{"compound": "ordered Hf0.125Zr0.125Ti0.75N", "space_group": "No. 10", "method": "r2SCAN+rVV10", "density of states N(E) averaged over approximately EF ± 0.4 eV [states/eV per atom]": 0.389}
{"compound": "zinc-blende aluminium antimonide", "system": "germanium dopant on an antimony site (Ge_Sb), 1 in 16", "method": "LAK", "theoretical max. energy gap near EF [eV]": 1.608, "theoretical electronic gap between occupied and empty levels [eV]": 0.000, "experiment": "undoped AlSb (F-43m): band gap 1.6 eV (300 K)"}
{"compound": "orthorhombic molybdenum monoboride", "system": "neutral molybdenum vacancy defect (Vac_Mo), 28-atom cell", "method": "r2SCAN", "density of states N(E) averaged over approximately EF ± 0.4 eV [states/eV per atom]": 0.385}
{"compound": "TiSi3O8", "space_group": "No. 71", "method": "PBEsol", "unit-cell parameter a [Å]": 5.516, "b [Å]": 6.027, "lattice constant c [Å]": 6.134, "mass density [g/cc]": 4.237, "avg. NN distance rNN [Å]": 1.787, "average distance from Si to its 6 nearest neighbors [Å]": 1.803}
{"compound": "Sc2AlN3", "space_group": "P-3m1", "system": "(10-10) surface, 8.1 Å film", "method": "PBE", "specific surface energy [J/m^2]": 2.91}
{"compound": "ordered Ge0.5Si0.5O2", "space_group": "No. 20", "system": "neutral silicon-on-germanium antisite defect (Si_Ge), 24-atom cell, from the pure elements", "method": "PBE", "E_f [eV]": -3.74}
{"compound": "hcp elemental cadmium(0001)", "space_group": "No. 194", "system": "15.9 Å film", "method": "RPBE", "density of states N(E) averaged over approximately EF ± 0.2 eV [states/eV per atom]": 0.366}
{"compound": "ordered CuIn0.5Al0.5O2", "space_group": "No. 10", "system": "neutral copper vacancy defect (Vac_Cu) (site 2 of 2), 32-atom cell", "method": "PBEsol", "average outward movement of the atoms coordinating the defect site [Å]": 0.081, "largest displacement magnitude among host-lattice atoms [Å]": 0.106}